N12 gives Ge3 Ni2 Zr2 [No. 63] a N(E) within ~0.4 eV of E_F of 0.487 states/eV per atom.

LDA gives La3Co3Ni3As5P [P1] (middle pair) a N(E) within ~0.4 eV of E_F of 0.625 states/eV per atom.

HSE06 gives a Cd substitutional on Al in Al1 Cr3 Nb2 [No. 166] (1 in 4) a N(E) within ~0.4 eV of E_F of 0.466 states/eV per atom.

r²SCAN predicts that Ag4 Al7 Cu2 In1 [No. 8] (middle pair) has a N(E) within ~0.4 eV of E_F of 0.323 states/eV per atom and a pair interaction energy (negative = attractive) of 0.066 eV.